Ba2Zn2O2TeSe [No. 156], electrons as charge carriers / r²SCAN + SOC / Seebeck coefficient at 900 K (doping 1e+18 per cm³) -492 μV/K / Seebeck coefficient at 900 K (doping 1e+19 per cm³) -295 μV/K / Seebeck coefficient at 900 K (doping 1e+20 per cm³) -111 μV/K